DFT results

At the PBE+D3(BJ) level, Cd substituting for Al in hcp Al (P63/mmc) (1 in 48) (remark: doubtful: it includes the strain energy of another functional's geometry) shows a substitution energy of 0.89 eV.
According to SevenNet-l3i5+D3(BJ) (machine-learned potential), O-site P ($\mathrm{P_{O}}$) (site 2 of 4) in monoclinic Lu$_2$TaNbO$_8$ (P2, #3) (substituted fraction x = 1/16) has a substitution energy of 6.92 eV.
At the PBEsol level, Ga-site Si ($\mathrm{Si_{Ga}}$) in orthorhombic GaAlN$_2$ (Pmc2$_1$, #26) (substituted fraction x = 1/8) shows a substitution energy of 0.71 eV.
At the PET-OMat-S (machine-learned potential) level, Hg substituting for In (site 1 of 3) in Au4In7Sn (P-43m) (1 in 14) shows a substitution energy of 0.45 eV.
At the PBEsol level, Sc substituting for Hf in C15 HfZn2 (Fd-3m) (1 in 8) shows a substitution energy of -0.24 eV.
According to PW91, Cd-site Al ($\mathrm{Al_{Cd}}$) (next to 4 Te) in trigonal ZnCd$_3$Se$_2$Te$_2$ (P3m1, #156) (substituted fraction x = 1/12) (remark: doubtful: it includes the strain energy of another functional's geometry) has a substitution energy of 0.11 eV.
At the LDA level, P substituting for Te (site 3 of 3) in Mo2SeTe3 (P3m1) (1 in 12) (remark: doubtful: it includes the strain energy of another functional's geometry) shows a substitution energy of 0.28 eV.
At the PET-OMat-S (machine-learned potential) level, Co-site Ru ($\mathrm{Ru_{Co}}$) in B20 CoGe (substituted fraction x = 1/16) shows a substitution energy of 0.02 eV.
At the LDA level, N-site S ($\mathrm{S_{N}}$) (site 3 of 4) in monoclinic ScInN$_2$ (P2/m, #10) (substituted fraction x = 1/12) (remark: doubtful: it includes the strain energy of another functional's geometry) shows a substitution energy of 1.84 eV.
According to PBE, As-site Se ($\mathrm{Se_{As}}$) in monoclinic Ta$_2$Nb$_2$AsP$_3$ (C2, #5) (substituted fraction x = 1/4) (remark: doubtful: it includes the strain energy of another functional's geometry) has a substitution energy of 0.04 eV.
According to PET-OMat-S (machine-learned potential), Zn-site Al ($\mathrm{Al_{Zn}}$) (site 4 of 5) in monoclinic Zn$_5$S$_4$Se (Cm, #8) (substituted fraction x = 1/15) has a substitution energy of 0.13 eV.
At the MACE-MPA-0 (machine-learned potential) level, Sn-site In ($\mathrm{In_{Sn}}$) in orthorhombic SnSiO$_4$ (Cmmm, #65) (substituted fraction x = 1/4) shows a substitution energy of 1.09 eV.
According to MACE-MPA-0+D3(BJ) (machine-learned potential), Zn substituting for Al (site 2 of 2) in InGa4Al2Sb7 (P1) (1 in 4) has a substitution energy of 0.25 eV.
At the PBEsol level, Sn-site Ga ($\mathrm{Ga_{Sn}}$) in tetragonal Li$_2$ZnSnS$_4$ (I$\bar{4}$, #82) (substituted fraction x = 1/4) (remark: doubtful: it includes the strain energy of another functional's geometry) shows a substitution energy of 0.74 eV.
According to PBEsol, Hf-site Ti ($\mathrm{Ti_{Hf}}$) (next to 6 N) in cubic Hf$_4$CN$_3$ (Pm$\bar{3}$m, #221) (substituted fraction x = 1/16) has a substitution energy of 0.38 eV.
At the AM05 level, Y-site Sc ($\mathrm{Sc_{Y}}$) in orthorhombic YAlO$_3$ (Imma, #74) (substituted fraction x = 1/8) (remark: doubtful: it includes the strain energy of another functional's geometry) shows a substitution energy of 0.80 eV.